{"compound": "CaLa₂S₄", "space_group": "I-42d", "system": "(001) biaxial strain, ε = -1%", "method": "PBEsol", "lattice constant a [Å]": 8.461, "lattice constant c [Å]": 8.652, "density [g/cm³]": 4.784, "mean distance to the nearest neighbour [Å]": 2.839, "shortest distance from La to its first shell of neighbours [Å]": 2.860, "longest distance from La to its first shell of neighbours [Å]": 3.051, "experiment": "unstrained CaLa2S4 (Th3P4 type, I-43d): density 4.52 g/cm³ (X-ray)"}
{"compound": "TiMnGa₂", "space_group": "Cmmm", "system": "(001) biaxial strain, ε = +2.25%", "method": "PBE", "net moment [μB per atom]": 0.58}
{"compound": "Ga₂Al₂PAs₃", "space_group": "P-4m2", "system": "(001) biaxial strain, ε = +1%", "method": "HSE06@PBE", "computed smallest direct gap [eV]": 1.843}
{"compound": "BaSrHfTiO₆", "space_group": "F-43m", "method": "LDA", "computed smallest direct gap [eV]": 2.442}